monoclinic HfO2, Sc–Mg defect pair (ScHf–MgHf), charge 0, spin 1/2, about C1 symmetry, nucleus: Hf with 7 O at 2.05 to 2.31 Å, 3.12 Å from the atom with the most spin by HSE06 (remark: the isotropic part lacks core polarization) → isotropic hyperfine coupling constant of ¹⁷⁷Hf -7.47 MHz, axial part (A∥ − A_iso)/2 of the ¹⁷⁷Hf hyperfine tensor 0.31 MHz